Simulation summary

formula & space group & case & theory & remark & result \\
\hline
tetragonal ScV$_{2}$Ga$_{4}$(101) & I4/mmm & 4.0 Å thick & HLE17 & - & work function 5.1 eV \\
tetragonal Pd$_{9}$AuIn$_{2}$ & P4/mmm & - & SCAN+rVV10 & - & density of states within about 0.4 eV of the Fermi level 0.812 states/eV per atom \\
SrMgPd & - & slab model of the (100) surface, with a thickness of about 8 Å & GGA-PBEsol & - & density of states within about 0.2 eV of the Fermi level 0.413 states/eV per atom \\
cubic RuPd$_{7}$ & Fm$\bar{3}$m & neutral vacant Pd site (Va$_{Pd}$) (next to 12 Pd), simulation box of 32 atoms & HSE & - & density of states within about 0.4 eV of the Fermi level 1.070 states/eV per atom \\
tetragonal KLiCrO$_{4}$(100) & I$\bar{4}$ & 8.3 Å thick & HSE & - & calculated smallest direct gap 4.483 eV \\
tetragonal Fe$_{5}$PtPd$_{3}$Ni(110) & P4mm & 7.5 Å thick & GGA-PBEsol & - & net moment 1.7 μB/atom \\
trigonal W$_{3}$VS$_{5}$Se$_{3}$ & P3m1 & - & LDA & doubtful: the run may have ended in a false, metastable or unconverged electronic or spin state & spin polarisation near the Fermi level -0.97 %; largest spin moment on one atom 0.231 μB \\
orthorhombic PtPdGe$_{2}$ & Pmn2$_{1}$ & - & r²SCAN & - & energy of formation -0.5 eV/atom \\
pyrite-type GeN$_{2}$(110) & - & 9.9 Å thick & WC & doubtful: it includes the strain energy of another functional's geometry & surface energy 2.6 J/m2 \\
monoclinic MgSe$_{2}$(001) & C2/m & 9.7 Å thick & HSE06+BSE & - & binding energy of the lowest direct exciton 1.271 eV; energy of the lowest bright exciton 1.517 eV \\
rhombohedral BaBi$_{2}$O$_{4}$ & R$\bar{3}$m & free-standing 2D crystal, thickness 1 layer & r2SCAN+rVV10 & - & mean electron mass 1.88 m_e \\
rhombohedral CaNbO$_{3}$ & R3c & - & HSE & - & density of states within about 0.2 eV of the Fermi level 0.279 states/eV per atom \\